DFT results

At the r2SCAN level, the neutral point defect C_i in MgCu9In2 in #12 (36-site supercell, all Δμ = 0 relative to the elemental phases) shows a defect formation energy of 2.3 eV.

According to r2SCAN, the neutral point defect V_Zr in ZrCuGa in #216 (48-site supercell, all Δμ = 0 relative to the elemental phases) (remark: doubtful) has a defect formation energy of 4.3 eV.